Calculated properties

α-cristobalite SiO2(101) with 4.9 single silanols per nm², C atom (in a molecule with no bond to the surface; bonded to 3 H and Si; one of 3 alike) of intact adsorbed SiMe3(NMe2), coverage 0.61 per nm² by r2SCAN+rVV10 -> d_C-H 1.09 Å, d_C-Si 1.86 Å, height above the topmost non-hydrogen atom of the adsorbate-free surface 1.9 Å
bare Mo(110), C atom (bonded to H and 2 C, and to 2 Mo of the surface) of intact adsorbed hexafluoroacetylacetone (enol), coverage 0.89 per nm² by r2SCAN+rVV10 -> d_C-H 1.09 Å, d(C–C) 1.47 Å, length of the shortest bond from carbon to surface molybdenum 2.43 Å, longest adsorbate–surface C–Mo bond 2.49 Å, height above the topmost non-hydrogen atom of the adsorbate-free surface 2.1 Å
bare Ru(0001) slab, C atom (in C14H17Ru; bonded to 3 H and C) of the adsorbed product of the step Ru(EtCp)2 → C14H17Ru* + H* (Ru(EtCp)2 dissociates at a C-H bond of an ethyl's CH3), coverage 0.99 per nm² by r2SCAN+rVV10 (remark: the product may have lower forms) -> d_C-H 1.09 Å, d(C–C) 1.52 Å, height above the topmost non-hydrogen atom of the adsorbate-free surface 5.3 Å
β-Si3N4(0001) with 6.0 NH2 and 6.0 NH per nm², C atom (in C2H7AlN; bonded to 3 H and C) of the adsorbed product of the step N-AlEt2* + NH3 → N-AlEt(NH2)* + C2H6 (earlier: AlEt3 monomer binds at N-H and loses Et as C2H6), coverage 0.67 per nm² by r2SCAN+rVV10 (remark: the product may have lower forms) -> d_C-H 1.10 Å, d(C–C) 1.53 Å, height above the topmost non-hydrogen atom of the adsorbate-free surface 2.6 Å
pristine RuAl (110) facet, C atom (bonded to 3 H and Si; one of 3 alike) of intact adsorbed SiMe3Cl, coverage 1.00 per nm² by r2SCAN+rVV10 (remark: at best metastable, as a reacted form is lower) -> d_C-H 1.09 Å, d_C-Si 1.86 Å, height above the topmost non-hydrogen atom of the adsorbate-free surface 5.5 Å
H–Si(100)(2×1) with one Si–H bond per dimer atom, C atom (in C4H9O; bonded to 3 H and C) of reacted butanal (turned into C4H9O (with H from the slab, on Si)), coverage 0.85 per nm² by r2SCAN+rVV10 (remark: other products may be lower) -> d_C-H 1.09 Å, d(C–C) 1.52 Å, height above the topmost non-hydrogen atom of the adsorbate-free surface 3.8 Å
bare C54-phase TiSi$_2$(001), C atom (bonded to H and 2 C; one of 4 alike) of intact adsorbed RuCp2, coverage 0.64 per nm² by r2SCAN+rVV10 (remark: the thin slab distorts; the surface is metastable, as it has a lower form; partly dissociated, with a bond stretched by over 18%) -> d_C-H 1.08 Å, length of the shortest carbon–carbon bond 1.36 Å, largest bonded C–C distance 1.45 Å, height above the topmost non-hydrogen atom of the adsorbate-free surface 4.4 Å
gaseous bis(hexafluoroacetylacetonato)palladium (Pd(hfac)2), C atom (bonded to H and 2 C; one of 2 alike), isolated molecule by r2SCAN+rVV10 -> d_C-H 1.08 Å, d(C–C) 1.39 Å
bare Ir(111) slab, C atom (in CH3; bonded to 3 H, and to Ir of the surface) of the adsorbed product of the step NMe2* → NMe* + CH3* (earlier: NMe2 is adsorbed alone), coverage 0.98 per nm² by r2SCAN+rVV10 (remark: the product may have lower forms) -> d_C-H 1.09 Å, distance from adsorbate C to the bonded surface Ir atom 2.11 Å, height above the topmost non-hydrogen atom of the adsorbate-free surface 2.2 Å
bare W(110), C atom (bonded to 3 H and N; one of 8 alike) of intact adsorbed Hf(NMe2)4, coverage 0.88 per nm² by r2SCAN+rVV10 (remark: at best metastable, as a reacted form is lower) -> d_C-H 1.10 Å, d_C-N 1.45 Å, height above the topmost non-hydrogen atom of the adsorbate-free surface 5.4 Å
zinc-blende ZnS(110), with one H2S for each top Zn, a third of them split into SH and H, C atom (in C3H9Si; bonded to 3 H and Si; one of 3 alike) of the adsorbed product of the step S-H* + SiMe3(NMe2) → S-SiMe3* + HNMe2, coverage 0.82 per nm² by r2SCAN+rVV10 (remark: the surface is metastable, as it has a lower form; the product may have lower forms) -> d_C-H 1.09 Å, d_C-Si 1.86 Å, height above the topmost non-hydrogen atom of the adsorbate-free surface 1.8 Å
amorphous InGaZnO4 with 6.9 OH per nm², C atom (in C11H24N3Zr; bonded to H, 2 C and Zr; one of 5 alike) of reacted ZrCp(NMe2)3 (turned into C11H24N3Zr (with H from the slab, on Ga and O)), coverage 0.86 per nm² by r2SCAN+rVV10 (remark: one small patch, and a learned potential made the glass; the surface is metastable, as it has a lower form; other products may be lower) -> d_C-H 1.08 Å, length of the shortest carbon–carbon bond 1.41 Å, largest bonded C–C distance 1.42 Å, d_C-Zr 2.52 Å, height above the topmost non-hydrogen atom of the adsorbate-free surface 1.2 Å
non-crystalline Al$_2$O$_3$ carrying 7.2 OH per nm² of surface, C atom (bonded to 2 H and 2 C; C-C 1.48 to 1.52 Å) of intact adsorbed butanal, coverage 0.90 per nm² by r2SCAN+rVV10 (remark: one small patch, and a learned potential made the glass; the surface is metastable, as it has a lower form) -> d_C-H 1.10 Å, height above the topmost non-hydrogen atom of the adsorbate-free surface 2.0 Å
clean CoSi$_2$(111) surface with Si–Co–Si trilayer termination, C atom (bonded to H and 2 C; one of 5 alike) of intact adsorbed MgCp2, coverage 0.91 per nm² by r2SCAN+rVV10 (remark: partly dissociated, with a bond stretched by over 18%) -> d_C-H 1.08 Å, length of the shortest carbon–carbon bond 1.38 Å, largest bonded C–C distance 1.45 Å, height above the topmost non-hydrogen atom of the adsorbate-free surface 2.8 Å
bare Cu(111) slab, C atom (bonded to H, O and 2 C) of intact adsorbed iPrOH, coverage 1.14 per nm² by r2SCAN+rVV10 -> d_C-H 1.10 Å, d_C-O 1.46 Å, d(C–C) 1.51 Å, height above the topmost non-hydrogen atom of the adsorbate-free surface 3.0 Å
non-crystalline HfO$_2$ carrying 6.7 OH per nm² of surface, C atom (bonded to H and 2 C; one of 4 alike) of intact adsorbed MgCp2, coverage 0.84 per nm² by r2SCAN+rVV10 (remark: one small patch, and a learned potential made the glass; partly dissociated, with a bond stretched by over 18%) -> d_C-H 1.08 Å, length of the shortest carbon–carbon bond 1.40 Å, largest bonded C–C distance 1.42 Å, height above the topmost non-hydrogen atom of the adsorbate-free surface 1.5 Å
bare Rh(111) slab, C atom (bonded to 2 H and 2 C; C-C 1.52 Å) of intact adsorbed BuSH, coverage 1.01 per nm² by r2SCAN+rVV10 (remark: at best metastable, as a reacted form is lower) -> d_C-H 1.10 Å, height above the topmost non-hydrogen atom of the adsorbate-free surface 3.3 Å
bare GaN(10-10), C atom (in CH3; bonded to 3 H, and to Ga of the surface) of reacted InMe3 (split into CH3In (on Ga and N), CH3 (on N) and CH3 (on Ga)), coverage 1.01 per nm² by r2SCAN+rVV10 (remark: other products may be lower) -> d_C-H 1.09 Å, distance from adsorbate C to the bonded surface Ga atom 1.98 Å, height above the topmost non-hydrogen atom of the adsorbate-free surface 2.0 Å
bare Pt(111), C atom (in C5H5; bonded to H and 2 C, and to Pt of the surface; one of 5 alike) of the adsorbed product of the step RuCp2 → Ru(C5H5)* + C5H5*, coverage 0.94 per nm² by r2SCAN+rVV10 (remark: the program warned about the relaxation's electronic state; the product may have lower forms) -> d_C-H 1.08 Å, length of the shortest carbon–carbon bond 1.43 Å, largest bonded C–C distance 1.48 Å, distance from adsorbate C to the bonded surface Pt atom 2.18 Å, height above the topmost non-hydrogen atom of the adsorbate-free surface 2.2 Å
gaseous trichloro(propyl)silane (Si(nPr)Cl3), C atom (bonded to 3 H and C), isolated molecule by r2SCAN+rVV10 -> d_C-H 1.09 Å, d(C–C) 1.52 Å